Computed values

[r2SCAN+rVV10] F-terminated Ge(111), reaction H(g) + F* → HF(g) (abstraction by a radical) at a surface Ge atom, 1.25 nm² cell: change in the reaction energy on including ZPE, for separated reactants going to separated products = 0.18 eV
[r2SCAN-D4/SMD//B3LYP-D4] aqueous cleavage of the Si-O bond of Si(CH3)3-OSiH3 (a cluster model of a low-k organosilicate) by water (helped by F⁻), 3 further explicit waters, etchant at 1 mol/L, direct path with no adduct (remark: this method missed its lab check): Gibbs energy of activation at 25 °C taken as the largest increase from the reactants or any preceding minimum = 111.7 kJ mol⁻¹, log10 of the reaction rate per bond in 1/s from the Eyring equation at 25 °C with 1 M etchant = -6.8
[CCSD(T)//PBE0-D3(BJ)] gas-phase reaction ZrEt(OMe)3 → ZrH(OMe)3 + C2H4 (remark: not checked against measurements): reaction enthalpy ΔHr at T = 298 K = 113.5 kJ mol⁻¹
[ωB97M-V/SMD//B3LYP-D4] Si–O scission by HF(aq) + H₃O⁺(aq) in the Si(OH)₃-OGe(OH)₃ cluster representing the oxide of SiGe, 3 further explicit waters, etchant at 1 mol/L, its parts already together, associative path (remark: this method missed its lab check): Eel(product complex) − Eel(separated reactants) = -77.4 kJ mol⁻¹